AlInHf6 (P4/mmm) by r²SCAN => lattice constant a 4.368 Å, lattice constant c 8.728 Å
chalcopyrite SnZnAs2, point defect Ga_Sn, 1 out of 8 by r²SCAN => lattice constant a 5.820 Å, lattice constant c 11.75 Å, mean distance from the doped site to its 4 nearest neighbours 2.474 Å, change in volume per atom -1.644 %
In4Se3S (Imm2), point defect As_Se (site 1 of 3), 1 out of 12 by r2SCAN+D3(BJ) => lattice constant a 4.013 Å, lattice constant b 32.84 Å, lattice constant c 6.950 Å, mean distance from the doped site to its 3 nearest neighbours 2.575 Å, change in volume per atom -0.546 %
wurtzite CdSe (P63mc), Mn substituting for Cd, 1 in 18 by r²SCAN => lattice constant a 4.330 Å, lattice constant c 7.061 Å, mean distance from the doped site to its 4 nearest neighbours 2.553 Å, change in volume per atom -0.706 %
Ca2SCl2 (P-3m1) by HSE06+D3 => lattice constant a 4.067 Å, lattice constant c 9.140 Å, density 2.323 g/cm³, mean distance to the nearest neighbour 2.758 Å, mean distance from S to its 6 nearest neighbours 2.864 Å
BaLaTe2 (P4/mmm), S substituting for Te (next to 4 Ba and 2 La), 1 in 16 by r²SCAN => lattice constant a 4.742 Å, lattice constant c 6.711 Å, mean distance from the doped site to its 6 nearest neighbours 3.203 Å, change in volume per atom -1.516 %
NbTe2, point defect Fe_Nb in a sheet, 1 out of 12 by r²SCAN => lattice constant a 3.712 Å, height between the outermost atoms 3.677 Å, mean distance from the doped site to its 6 nearest neighbours 2.682 Å, change in area per atom -0.026 %
CaSr5O6 (C2/m) by HSE => lattice constant a 6.257 Å, lattice constant b 10.84 Å, lattice constant c 6.253 Å, density 4.769 g/cm³, mean distance to the nearest neighbour 2.514 Å, β of the conventional cell 109.5 °
BiTaNa2O6 (R3), point defect Pb_Na (site 2 of 2), 1 out of 8 by r²SCAN => lattice constant a 5.639 Å, mean distance from the doped site to its 3 nearest neighbours 2.469 Å, change in volume per atom 3.322 %
Al2GaN2As (P1) by r²SCAN => lattice constant a 3.393 Å, lattice constant b 5.568 Å, lattice constant c 9.208 Å
Magnéli phase Ti6O11, point defect P_O (site 1 of 11), 1 out of 22 by r²SCAN => lattice constant a 5.590 Å, lattice constant b 7.300 Å, lattice constant c 9.738 Å, mean distance from the doped site to its 4 nearest neighbours 2.344 Å, change in volume per atom 3.197 %
Pt14CoMo (P4/mmm) by r²SCAN => lattice constant a 5.516 Å, lattice constant c 7.931 Å
Ti2SrBaO6 (P4mm) by r²SCAN => lattice constant a 3.950 Å, lattice constant c 7.976 Å, density 5.560 g/cm³, mean distance to the nearest neighbour 2.092 Å, mean distance from Sr to its 12 nearest neighbours 2.772 Å
TlFrCl3 (Fm-3m) by HSE => lattice constant a 11.30 Å, density 4.908 g/cm³, mean distance to the nearest neighbour 2.926 Å, shortest distance between two atoms 2.599 Å
Ga5As3Te3 (Pmm2) by r²SCAN => lattice constant a 4.083 Å, lattice constant b 12.30 Å, lattice constant c 5.819 Å
Mg4AlNbO8 (F-43m) by r²SCAN => lattice constant a 8.361 Å
V2TiBaO8 (C2/m), point defect N_O (site 1 of 3), 1 out of 32 by r²SCAN => lattice constant a 8.818 Å, lattice constant b 5.578 Å, lattice constant c 7.564 Å, mean distance from the doped site to its 2 nearest neighbours 1.882 Å, change in volume per atom 0.839 %
HgAg2GeS4 (I-42m), point defect O_S, 1 out of 16 by r²SCAN => lattice constant a 5.593 Å, lattice constant c 11.56 Å, mean distance from the doped site to its 4 nearest neighbours 2.300 Å, change in volume per atom -2.408 %
CuY2Mg3 (R-3m), point defect Lu_Y, 1 out of 8 by r²SCAN => lattice constant a 5.840 Å, lattice constant c 14.08 Å, mean distance from the doped site to its 16 nearest neighbours 3.428 Å, change in volume per atom -0.638 %
phi-AgIn2 (I4/mcm), Co substituting for In, 1 in 16 by r²SCAN => lattice constant a 6.900 Å, lattice constant c 5.620 Å, mean distance from the doped site to its 15 nearest neighbours 3.383 Å, change in volume per atom -0.844 %
LaSAt (R-3m) by r2SCAN+D3(BJ) => lattice constant a 4.734 Å, lattice constant c 33.85 Å
Hg2SiS4 (I-4), point defect Ga_Hg (site 2 of 2), 1 out of 10 by r²SCAN => lattice constant a 5.549 Å, lattice constant c 10.58 Å, mean distance from the doped site to its 4 nearest neighbours 2.315 Å, change in volume per atom -0.202 %
ZnTiMg (P4/nmm) by r²SCAN => lattice constant a 3.183 Å, lattice constant c 10.36 Å
Ga2ZnS2Te2 (P1) by r²SCAN => lattice constant a 5.577 Å, lattice constant b 5.772 Å, lattice constant c 6.772 Å
In5N3P2 (Cm) by r²SCAN => lattice constant a 6.527 Å, lattice constant b 3.769 Å, lattice constant c 15.82 Å
Zr3Mg (Pmmn) by r²SCAN => lattice constant a 5.182 Å, lattice constant b 6.270 Å, lattice constant c 5.593 Å
MnCuIn2S4 (I-42m), point defect Al_Mn, 1 out of 4 by GGA-PBEsol => lattice constant a 5.618 Å, lattice constant c 11.22 Å, mean distance from the doped site to its 4 nearest neighbours 2.301 Å, change in volume per atom 1.342 %
SnS2 (I-42d) by HSE => lattice constant a 6.029 Å, lattice constant c 9.810 Å, density 3.405 g/cm³, mean distance to the nearest neighbour 2.401 Å, shortest distance between two atoms 2.401 Å [experimental value: SnS2 (P-3m1): density 4.5 g/cm³ (288 to 298 K)]
MoCo4Pt (F-43m), Fe substituting for Mo, 1 in 4 by GGA-PBEsol => lattice constant a 6.549 Å, mean distance from the doped site to its 16 nearest neighbours 2.745 Å, change in volume per atom 1.148 %
BiSbSeTe2 (Cm) by r2SCAN+D3(BJ) => lattice constant a 7.377 Å, lattice constant b 4.256 Å, lattice constant c 20.36 Å
HfNiSi (R-3m), Zr substituting for Hf (10-fold site), 25% Zr by HSE => lattice constant a 4.089 Å, mean distance from the doped site to its 10 nearest neighbours 2.727 Å, change in volume per atom 0.329 %
Ta2FeB2 (P4/mbm), Ga substituting for B, 1 in 12 by r²SCAN => lattice constant a 5.958 Å, lattice constant c 3.267 Å, mean distance from the doped site to its nearest neighbour 2.062 Å, change in volume per atom 3.095 %